compound & symmetry & case & method & result \\
\hline
La$_3$Os & Pnma & r²SCAN meta-GGA geometry, axes labelled b, a, c from longest to shortest & r²SCAN & G/A (ballistic) across (001) 0.197 ×10¹⁵ S/m²; G/A (ballistic) across (100) 0.213 ×10¹⁵ S/m²; G/A (ballistic) across (010) 0.245 ×10¹⁵ S/m²; G/A (ballistic) across (110) 0.230 ×10¹⁵ S/m²; G/A (ballistic) across (101) 0.211 ×10¹⁵ S/m²; G/A (ballistic) across (011) 0.224 ×10¹⁵ S/m² \\
YAgSb$_2$ & P4/nmm & cell and coordinates from the r²SCAN meta-GGA & LAK & G/A (ballistic) across (001) 0.127 ×10¹⁵ S/m²; G/A (ballistic) across (100) 0.388 ×10¹⁵ S/m²; G/A (ballistic) across (110) 0.344 ×10¹⁵ S/m²; G/A (ballistic) across (101) 0.367 ×10¹⁵ S/m²; G/A (ballistic) across (111) 0.333 ×10¹⁵ S/m² \\
TaNiB & Cmcm & r²SCAN meta-GGA geometry, axes labelled b, a, c from longest to shortest & r²SCAN & G/A (ballistic) across (111) 0.529 ×10¹⁵ S/m² \\
B20 rhodium germanide & P2$_1$3 & cell and coordinates from the r²SCAN meta-GGA & LAK & G/A (ballistic) across (001) 0.123 ×10¹⁵ S/m²; G/A (ballistic) across (110) 0.119 ×10¹⁵ S/m²; G/A (ballistic) across (111) 0.120 ×10¹⁵ S/m² \\
orthorhombic tungsten phosphide & - & after r2SCAN structural relaxation, unit cell with b < a < c & GGA-PBEsol & G/A (ballistic) across (001) 0.331 ×10¹⁵ S/m²; G/A (ballistic) across (100) 0.533 ×10¹⁵ S/m²; G/A (ballistic) across (010) 0.464 ×10¹⁵ S/m²; G/A (ballistic) across (110) 0.488 ×10¹⁵ S/m²; G/A (ballistic) across (101) 0.461 ×10¹⁵ S/m²; G/A (ballistic) across (011) 0.450 ×10¹⁵ S/m² \\
LuPdGa & Pnma & after r2SCAN structural relaxation, unit cell with b < a < c & r2SCAN with spin–orbit coupling & G/A (ballistic) across (001) 0.379 ×10¹⁵ S/m²; G/A (ballistic) across (100) 0.586 ×10¹⁵ S/m²; G/A (ballistic) across (010) 0.555 ×10¹⁵ S/m²; G/A (ballistic) across (110) 0.601 ×10¹⁵ S/m²; G/A (ballistic) across (101) 0.534 ×10¹⁵ S/m²; G/A (ballistic) across (011) 0.520 ×10¹⁵ S/m² \\
Nb$_3$Ga$_2$ & P4/mbm & cell and coordinates from the r²SCAN meta-GGA & r2SCAN with spin–orbit coupling & G/A (ballistic) across (001) 0.565 ×10¹⁵ S/m²; G/A (ballistic) across (100) 0.343 ×10¹⁵ S/m²; G/A (ballistic) across (110) 0.327 ×10¹⁵ S/m²; G/A (ballistic) across (101) 0.520 ×10¹⁵ S/m²; G/A (ballistic) across (111) 0.487 ×10¹⁵ S/m² \\
LiCu$_2$Sn & P6$_3$/mmc & cell and coordinates from the r²SCAN meta-GGA & HSE & G/A (ballistic) across (0001) 0.576 ×10¹⁵ S/m²; G/A (ballistic) across (10$\bar{1}$0) 0.551 ×10¹⁵ S/m²; G/A (ballistic) across (11$\bar{2}$0) 0.551 ×10¹⁵ S/m²; G/A (ballistic) across (10$\bar{1}$1) 0.561 ×10¹⁵ S/m² \\